DFT results

Within transition-state theory on r2SCAN+rVV10, the reaction Ru(acac)2(CO)2 → C12H13O6Ru* + H* (by C-H scission; Ru(acac)2(CO)2 = bis(acetylacetonato)dicarbonylruthenium) on bare Cu(111) (1.48 nm² cell, gas at 10 Pa) (remark: this method missed its lab check on sticking probabilities; the adsorbed molecule has a nearly broken bond; with estimated vibrations) is found to have a log10(A / s⁻¹) for the reaction from the adsorbed state at 250 °C of 12.6 and a decadic logarithm of the rate coefficient in s⁻¹ for reaction out of the adsorbed state at 250 °C of -2.7. Within transition-state theory on r2SCAN+rVV10, the reaction O-[C3H9Si]* + Al(iBu)3 → O-Al(iBu)2* + [C3H9Si]iBu (Al(iBu)3 = triisobutylaluminium) at a full inhibitor layer of (dimethylamino)trimethylsilane (bound by SiMe3(NMe2) + H* → SiC3H9* + C2H7N; 0.7 per nm²) on amorphous SiO2 with a methylated surface, used as a model of SiOCH, having 2.8 Si-CH3 and 1.4 OH per square nanometer (10 Pa gas pressure, 1.45 nm² cell) (remark: not checked against measurements; one patch of a glass that a learned potential made; the slab may have a lower form; with estimated vibrations) is found to have a log10(A / s⁻¹) for the reaction from the adsorbed state at 250 °C of 11.7 and a decadic logarithm of the rate coefficient in s⁻¹ for reaction out of the adsorbed state at 250 °C of -5.7. The reaction Si3H8 → SiH2(SiH3)* + SiH3* on p(2×2) asymmetric-dimer structure of clean Si0.5Ge0.5(100) (10 Pa gas pressure, 1.22 nm² cell) was studied in transition-state theory on r2SCAN+rVV10 (remark: this method missed its lab check on sticking probabilities; a higher saddle may lie on the way; a lower path may exist; an unconfirmed saddle; one random arrangement of the alloy; with estimated vibrations), where its log10(A / s⁻¹) for the reaction from the adsorbed state at 250 °C equals 11.6 and its decadic logarithm of the rate coefficient in s⁻¹ for reaction out of the adsorbed state at 250 °C equals 10.0. Within transition-state theory on r2SCAN+rVV10, the reaction RuCpEt(CO)2 → C9H9O2Ru* + H* (by C-H scission, with the H going to the surface's N; RuCpEt(CO)2 = dicarbonyl(cyclopentadienyl)(ethyl)ruthenium) on pristine TiN(100) (10 Pa gas pressure, 1.16 nm² cell) (remark: this method missed its lab check on sticking probabilities; with estimated vibrations) is found to have a log10(A / s⁻¹) for the reaction from the adsorbed state at 250 °C of 12.7 and a decadic logarithm of the rate coefficient in s⁻¹ for reaction out of the adsorbed state at 250 °C of -2.8. Within transition-state theory on r2SCAN+rVV10, the reaction [C7H5O2]* + HfCl4 → Cl* + [C7H5O2]HfCl3* at a full inhibitor layer of benzoic acid (bound by PhCOOH → C7H5O2* + ½ H2; 2.0 per nm²) on bare W(110) (1.48 nm² cell, gas at 10 Pa) (remark: not checked against measurements; a higher saddle may lie on the way; from a constrained structure, not a true saddle; the constraint may raise the top; with estimated vibrations) is found to have a log10(A / s⁻¹) for the reaction from the adsorbed state at 250 °C of 13.1 and a decadic logarithm of the rate coefficient in s⁻¹ for reaction out of the adsorbed state at 250 °C of 7.4. Within transition-state theory on r2SCAN+rVV10, the reaction RuO4 → RuO3* + O* at a full inhibitor layer of 1-hexyne (bound by BuCCH → C6H9* + ½ H2; 6.3 per nm²), less one molecule per cell, on clean Ru(0001) (10 Pa gas pressure, 1.57 nm² cell) (remark: not checked against measurements; a structure isn't fully relaxed; from a constrained structure, not a true saddle; the adsorbed precursor is ionized, so this holds only at about one per cell; the inhibitors move aside, over an unknown barrier; the top may be a constrained point on the way into the layer; with estimated vibrations) is found to have a log10(A / s⁻¹) for the reaction from the adsorbed state at 250 °C of 12.1 and a decadic logarithm of the rate coefficient in s⁻¹ for reaction out of the adsorbed state at 250 °C of 9.2. The reaction O-[C3H7Cl2Si]* + HfCl4 → O-HfCl3* + [C3H7Cl2Si]Cl* at a full inhibitor layer of trichloro(propyl)silane (bound by Si(nPr)Cl3 + H* → SiC3H7Cl2* + HCl; 2.5 per nm²) on amorphous HfO2 with 6.7 OH per nm² (1.19 nm² cell, gas at 10 Pa) was studied in transition-state theory on r2SCAN+rVV10 (remark: not checked against measurements; an unconfirmed saddle; one patch of a glass that a learned potential made; with estimated vibrations), where its log10(A / s⁻¹) for the reaction from the adsorbed state at 250 °C equals 13.1. Within transition-state theory on r2SCAN+rVV10, the reaction Ru(EtCp)2 → Ru(EtCp)* + EtCp* (with further changes of bonds; Ru(EtCp)2 = bis(ethylcyclopentadienyl)ruthenium) on Ge(100)-(2×1), with one H on each dimer atom (1.28 nm² cell, gas at 10 Pa) (remark: this method missed its lab check on sticking probabilities; a lower path may exist; other bonds change too; with estimated vibrations) is found to have a log10(A / s⁻¹) for the reaction from the adsorbed state at 250 °C of 13.7 and a decadic logarithm of the rate coefficient in s⁻¹ for reaction out of the adsorbed state at 250 °C of -16.8. Within transition-state theory on r2SCAN+rVV10, the reaction O-H* + Mo(NtBu)2(NMe2)2 → O-Mo(NtBu)2(NMe2)* + HNMe2 (Mo(NtBu)2(NMe2)2 = bis(tert-butylimido)bis(dimethylamido)molybdenum) at a full inhibitor layer of ethanol (bound by EtOH + OH* → C2H5O* + H2O; 5.4 per nm²), less one molecule per cell, on amorphous Al2O3 with 7.2 OH/nm² (10 Pa gas pressure, 1.11 nm² cell) (remark: not checked against measurements; crowded by its periodic images; from a constrained structure, not a true saddle; one patch of a glass that a learned potential made; the slab has a lower form; the top may be a constrained point on the way into the layer; with estimated vibrations) is found to have a log10(A / s⁻¹) for the reaction from the adsorbed state at 250 °C of 10.2 and a decadic logarithm of the rate coefficient in s⁻¹ for reaction out of the adsorbed state at 250 °C of -12.1. Within transition-state theory on r2SCAN+rVV10, the reaction O-H* + Ru(EtCp)2 → O-Ru(EtCp)* + EtCpH (Ru(EtCp)2 = bis(ethylcyclopentadienyl)ruthenium) at a full inhibitor layer of 3-hexyne (bound by hexyne + H* → C6H11*; 2.7 per nm²) on amorphous MoO3 with 4.1 OH per nm² (a model of molybdenum's native oxide) (1.46 nm² cell, gas at 10 Pa) (remark: not checked against measurements; a higher saddle may lie on the way; a lower path may exist; from a constrained structure, not a true saddle; one patch of a glass that a learned potential made; with estimated vibrations) is found to have a log10(A / s⁻¹) for the reaction from the adsorbed state at 250 °C of 13.2 and a decadic logarithm of the rate coefficient in s⁻¹ for reaction out of the adsorbed state at 250 °C of -9.5. Within transition-state theory on r2SCAN+rVV10, the reaction Ru(EtCp)2 → C14H17Ru* + H* (by C-H scission, on the surface's metal atoms; Ru(EtCp)2 = bis(ethylcyclopentadienyl)ruthenium) at a full inhibitor layer of butanethiol (bound by BuSH → C4H9S* + ½ H2; 5.0 per nm²) on Mo(110) + (2×1)-O(3-fold hollow) at θ = 1/2 (10 Pa gas pressure, 1.82 nm² cell) (remark: not checked against measurements; a structure isn't fully relaxed; from a constrained structure, not a true saddle; with estimated vibrations) is found to have a log10(A / s⁻¹) for the reaction from the adsorbed state at 250 °C of 13.5 and a decadic logarithm of the rate coefficient in s⁻¹ for reaction out of the adsorbed state at 250 °C of -24.5. Within transition-state theory on r2SCAN+rVV10, the reaction Ru(cymene)(chd) → Ru(cymene)* + chd (Ru(cymene)(chd) = (1,3-cyclohexadiene)(p-cymene)ruthenium) on native cobalt oxide, modelled as wurtzite CoO(0001) with 5.7 bridging OH/nm² (10 Pa gas pressure, 1.40 nm² cell) (remark: this method missed its lab check on sticking probabilities; a higher saddle may lie on the way; a lower path may exist; the saddle covers only part of the step; with estimated vibrations) is found to have a log10(A / s⁻¹) for the reaction from the adsorbed state at 250 °C of 13.9 and a decadic logarithm of the rate coefficient in s⁻¹ for reaction out of the adsorbed state at 250 °C of -3.9.